Simulation summary

| compound | symmetry | theory | remark | mixing enthalpy with respect to P4/mmm V₃NbCo₂ and P4/mmm Hf₃NbCo₂ [meV per atom] |
|---|---|---|---|---|
| HfV₅Nb₂Co₄ | #139 | DFT-r2SCAN | doubtful: the reference from which the result counts may be unsound | -34.10 |